Simulation summary

With OFR2, we obtain for HfNb3Mo2Ge4 (Amm2, No. 38) an electronic density of states near the Fermi level (within about 0.2 eV) of 0.564 states/eV per atom. With r2SCAN meta-GGA, we obtain for Cd3SnZnTe5 (R3m) (remark: doubtful) an electronic density of states near the Fermi level (within about 0.2 eV) of 0.125 states/eV per atom. Calculations on ZrVSnSe6 (P3m1, No. 156) with MGGAC yield an electronic density of states near the Fermi level (within about 0.2 eV) of 0.325 states/eV per atom, a spin polarization P close to the Fermi level of 84.23 % and a largest on-site spin moment of 1.627 μ_B. With r2SCAN meta-GGA, we obtain for rock-salt GaP (Fm-3m) an electronic density of states near the Fermi level (within about 0.2 eV) of 0.510 states/eV per atom, an average band velocity magnitude at E_F of 8.113 10⁵ m/s, a Hill shear modulus of 38.90 GPa, a Hill Young's modulus E_H of 103.2 GPa, an elastic constant C11 of 185.4 GPa and an elastic constant C12 of 55.82 GPa. Experiment gives GaP (F-43m) a shear modulus of 56.5 GPa and a Young's modulus of 142 GPa. With DFT-LDA, we obtain for Mo4AgGeC2 (P-6m2, No. 187) an electronic density of states near the Fermi level (within about 0.2 eV) of 0.541 states/eV per atom. Calculations on Ca2MgNi4Sn3 (P-4m2, No. 115) with r2SCAN meta-GGA yield an electronic density of states near the Fermi level (within about 0.2 eV) of 0.615 states/eV per atom. With TPSS, we obtain for V3Pd2Pt (P4/mmm) (+0.8% uniaxial strain along [110]) an electronic density of states near the Fermi level (within about 0.2 eV) of 0.872 states/eV per atom. Calculations on Y2Al3Si2 (C2/m) (-2.4% biaxial strain in the (100) plane) with DFT (PBEsol) yield an electronic density of states near the Fermi level (within about 0.2 eV) of 0.295 states/eV per atom, a strain energy per atom of 15.46 meV per atom and an average in-plane stress (tensile positive) of -5.655 GPa. With PBEsol+SOC, we obtain for UNi2Ge2 (I4/mmm, No. 139) (remark: not the ground state) an electronic density of states near the Fermi level (within about 0.2 eV) of 1.558 states/eV per atom, a largest on-site spin moment of 1.304 μ_B and a largest magnitude of the atomic orbital moment μ_L of 2.207 μ_B. Calculations on MnP-type tungsten phosphide (Pnma, No. 62) with vdW-DF-cx yield an electronic density of states near the Fermi level (within about 0.2 eV) of 0.397 states/eV per atom. Calculations on InAl2B2BiSb4 (Imm2, No. 44) (sheared by +0.75% between the [001] and [100] axes) with r2SCAN meta-GGA yield an electronic density of states near the Fermi level (within about 0.2 eV) of 0.066 states/eV per atom, a strain energy per atom of 0.190 meV per atom and a tangential stress of 0.319 GPa. Calculations on ScNi3Si2 (P6/mmm) with BEEF-vdW yield an electronic density of states near the Fermi level (within about 0.2 eV) of 0.818 states/eV per atom. With DFT-LDA, we obtain for RuAl2 (Fm-3m, No. 225) an electronic density of states near the Fermi level (within about 0.2 eV) of 0.403 states/eV per atom, an average band velocity magnitude at E_F of 7.752 10⁵ m/s, a Hill shear modulus of 42.47 GPa, a Hill Young's modulus E_H of 115.4 GPa, an elastic constant C11 of 197.4 GPa and an elastic constant C12 of 105.4 GPa. With DFT (PBEsol), we obtain for BaRuN3 (Pmc21, No. 26) an electronic density of states near the Fermi level (within about 0.2 eV) of 0.260 states/eV per atom. With GAM, we obtain for Cu5Sn (Cmmm, No. 65) (at 16 GPa) an electronic density of states near the Fermi level (within about 0.2 eV) of 0.265 states/eV per atom. Calculations on nickel nitride (P6322, No. 182) (under uniaxial strain of +1% in the [1-100] direction) with r2SCAN meta-GGA yield an electronic density of states near the Fermi level (within about 0.2 eV) of 0.568 states/eV per atom, a strain energy per atom of 0.567 meV per atom and an axial stress under uniaxial loading (tensile positive) of 1.890 GPa. With BLYP, we obtain for ordered Hf0.5Zr0.5B2 (P6/mmm, No. 191) (-3% biaxial strain parallel to (10-10)) an electronic density of states near the Fermi level (within about 0.2 eV) of 0.101 states/eV per atom. Calculations on PdCo3GeSi3 (R3) with rSCAN yield an electronic density of states near the Fermi level (within about 0.2 eV) of 0.424 states/eV per atom. With HSE06 hybrid DFT, we obtain for Co2NiAl4 (R-3m) an electronic density of states near the Fermi level (within about 0.2 eV) of 0.266 states/eV per atom, a Hill shear modulus of 103.9 GPa, a Hill Young's modulus E_H of 256.9 GPa, an elastic constant C11 of 315.3 GPa, an elastic constant C12 of 96.36 GPa and an elastic constant C13 of 90.12 GPa. Calculations on In4AsSb3 (I222) with optB88-vdW yield an electronic density of states near the Fermi level (within about 0.2 eV) of 0.405 states/eV per atom. With r2SCAN meta-GGA, we obtain for Zr2TiCN2 (P3m1, No. 156) (sheared by +2.4% between the [0001] and [1-100] axes) an electronic density of states near the Fermi level (within about 0.2 eV) of 0.314 states/eV per atom, a strain energy per atom of 3.867 meV per atom and a tangential stress of 4.403 GPa. Calculations on Hf3Zn5 (Pmmm, No. 47) with OFR2 yield an electronic density of states near the Fermi level (within about 0.2 eV) of 0.616 states/eV per atom. With DFT-LDA, we obtain for Ru7Co (Fm-3m, No. 225) an electronic density of states near the Fermi level (within about 0.2 eV) of 1.025 states/eV per atom. Calculations on kotulskite (palladium monotelluride) (P63/mmc, No. 194) (sheared by +0.75% between the [1-100] and [0001] axes) with v2-sregTM yield an electronic density of states near the Fermi level (within about 0.2 eV) of 0.494 states/eV per atom and an average band velocity magnitude at E_F of 5.715 10⁵ m/s.